| formula | case | method | remark | result |
|---|---|---|---|---|
| SiBr$_3$(ads) → SiBr$_2$(ads) + Br(ads) on Si-terminated tetragonal MoSi$_2$(112) | - | RPBE//rev-vdW-DF2 | the saddle has no imaginary mode on a rigid slab; the saddle is mainly another motion than the bond's breaking | activation barrier relative to the adsorbed reactant 0.45 eV |
| loss of one H atom from adsorbed (CH3)2NNH2 to the N/Ti-terminated TiN(100) surface, leaving CH3N(CH3)NH* and H* | - | optB88-vdW//rev-vdW-DF2 | the same calculation in rev-vdW-DF2 missed its lab check | activation barrier relative to the adsorbed reactant 0.72 eV; transition-state energy relative to the gas-phase reactant -0.53 eV |
| SiF$_3$CH$_3$(ads) → SiF$_2$CH$_3$(ads) + F(ads) on Si-terminated tetragonal WSi$_2$(112) | - | rev-vdW-DF2 | this method missed its lab check | activation barrier relative to the adsorbed reactant 0.97 eV; transition-state energy relative to the gas-phase reactant 0.67 eV |
| CH$_3$C(CH$_3$)N* → CH$_3$C(CH$_2$)N* + H* on Mo(111) | - | optB88-vdW//rev-vdW-DF2 | the same calculation in rev-vdW-DF2 missed its lab check | activation barrier relative to the adsorbed reactant 0.45 eV |
| the reaction RhCp(CO)2* → Rh(CO)2* + (Cp)* on Si-terminated MnP-type RhSi(011) (axes b < a < c) | - | optB88-vdW//rev-vdW-DF2 | the same calculation in rev-vdW-DF2 missed its lab check; the saddle is mainly another motion than the bond's breaking | activation barrier relative to the adsorbed reactant 0.35 eV; transition-state energy relative to the gas-phase reactant -1.67 eV |
| surface reaction CNH$_2$_ads → CNH_ads + H_ads on CoAl(110), Al/Co termination | - | optB88-vdW//rev-vdW-DF2 | the same calculation in rev-vdW-DF2 missed its lab check | activation barrier relative to the adsorbed reactant 1.47 eV |
| loss of the Cl ligand (Al(acac)Cl* → Al(acac)* + Cl*) over Al/Ni-terminated NiAl(110) | acac: acetylacetonate | optB88-vdW//rev-vdW-DF2 | the same calculation in rev-vdW-DF2 missed its lab check; the top lies below the separated reactants or products | activation barrier relative to the adsorbed reactant 0.62 eV |
| chain-C6(ad) → CCCC(ad) + C2(ad) on ruthenium (0001) | chain-C6: a chain of bare carbon atoms | rev-vdW-DF2 | this method missed its lab check | activation barrier relative to the adsorbed reactant 1.32 eV |
| the reaction SiHI* → SiI* + H* on Si-terminated Mo3Si(110) | - | r2SCAN+rVV10//rev-vdW-DF2 | the same calculation in rev-vdW-DF2 missed its lab check | activation barrier relative to the adsorbed reactant 0.15 eV |
| SiF$_2$N(CH$_3$)$_2$* -> SiFN(CH$_3$)$_2$* + F* on PtSi(011) with Si termination, in the b < a < c setting | - | optB88-vdW//rev-vdW-DF2 | the same calculation in rev-vdW-DF2 missed its lab check | activation barrier relative to the adsorbed reactant 1.00 eV |
| surface reaction CHOH(ads) → HCO(ads) + H(ads) on C49-TiSi$_2$(021) with Si termination (lattice parameters a < c < b) | - | optB88-vdW//rev-vdW-DF2 | the same calculation in rev-vdW-DF2 missed its lab check | activation barrier relative to the adsorbed reactant 0.42 eV |
| CHCCCH$_2$CHC* → CCHCH$_2$CC* + CH* on Ir(111) | - | optB88-vdW//rev-vdW-DF2 | the same calculation in rev-vdW-DF2 missed its lab check | activation barrier relative to the adsorbed reactant 1.25 eV |
| the reaction Al(N(CH3)2)(CH3)2* → Al(CH3)2* + N(CH3)2* on Al-terminated Al3Ta(110) | - | rev-vdW-DF2 | this method missed its lab check | activation barrier relative to the adsorbed reactant 0.83 eV; transition-state energy relative to the gas-phase reactant -1.13 eV |
| surface reaction Rh(CF$_3$C(O)CC(CF$_3$)O)_ads → Rh_ads + CF$_3$C(O)CC(CF$_3$)O_ads on Rh(111) | - | RPBE//rev-vdW-DF2 | - | activation barrier relative to the adsorbed reactant 0.24 eV |
| surface reaction CH$_3$CH$_2$C_ads → CH$_3$CHC_ads + H_ads on NiSi(111), Ni/Si termination | - | r2SCAN+rVV10//rev-vdW-DF2 | the same calculation in rev-vdW-DF2 missed its lab check | activation barrier relative to the adsorbed reactant 0.66 eV |
| the reaction Si3H8* → SiH3SiH2SiH2* + H* on Si-terminated CoSi2(111) | - | rev-vdW-DF2 | this method missed its lab check; an adsorbed state has a lower form, perhaps behind a barrier; the saddle is mainly another motion than the bond's breaking | activation barrier relative to the adsorbed reactant 0.32 eV |